Computed values

4H-SiC (P63mc) with Bi on 2.78% of the C sites (1.3×10²¹ cm⁻³), periodic array of neutral dopants, site beside 4 Si (hexagonal), at the undoped r2SCAN lattice, site symmetry 3m, no spin-orbit coupling by LAK on r2SCAN geometries (remark: not checked against measurements; another form is close in energy, and other methods may prefer it; its carriers are neither clearly free nor bound; the valence band edge is ill-defined) → calculated mean energy of the majority-spin Bi p level in the gap (above the valence band edge) 0.35 eV, calculated bottom of the majority-spin Bi p level in the gap (above the valence band edge) -0.32 eV, calculated top of the majority-spin Bi p level in the gap (above the valence band edge) 1.00 eV, occupation of the in-gap majority-spin Bi p state 100 %, share on Bi of the majority-spin Bi p level in the gap 30 %